Computed values

r2SCAN+D3(BJ) gives Na2SrCaSb2 (P-4m2) (1 + 1 superlattice) an enthalpy of formation of -0.96 eV/atom.
GGA-PBEsol predicts that neodymium rhenium germanide (NdReGe) (P4/nmm) has an enthalpy of formation of -0.31 eV/atom.
PET-OMat-S (machine-learned potential) predicts that LiSmTe2 (R-3m) has an enthalpy of formation of -1.31 eV/atom.
GGA-PBEsol predicts that the La-Cu-Hg compound LaCuHg2 (Cmcm) has an enthalpy of formation of -0.32 eV/atom.
r2SCAN+SOC predicts that HfTiInAl (P4mm) has an enthalpy of formation of -0.34 eV/atom.
MACE-MPA-0 (machine-learned potential) predicts that the Nb-Co-Ga compound Nb2Co2Ga (P4/mbm) has an enthalpy of formation of -0.23 eV/atom.
LDA predicts that the Ca-Pt-Zn-Cd compound Ca4Pt4ZnCd (Pmmm) (superlattice with a 1 + 1 repeat) (remark: doubtful: it includes the strain energy of another functional's geometry) has an enthalpy of formation of -0.84 eV/atom.
GGA-PBEsol predicts that TaNbCo4 (F-43m) (1 + 1 superlattice) has an enthalpy of formation of -0.23 eV/atom.
MACE-MPA-0 (machine-learned potential) predicts that cubic perovskite BaNbO3 (Pm-3m) has an enthalpy of formation of -2.91 eV/atom.
r²SCAN predicts that CaCdSi2O6 (P4/mmm) (superlattice with a 1 + 1 repeat) has an enthalpy of formation of -2.56 eV/atom.
r²SCAN predicts that thallium potassium sulfide (TlKS) (Pnma) has an enthalpy of formation of -0.88 eV/atom.
GGA-PBEsol predicts that lutetium scandium selenide (LuScSe4) (P4/nmm) (superlattice with a 2 + 2 repeat) has an enthalpy of formation of -1.42 eV/atom.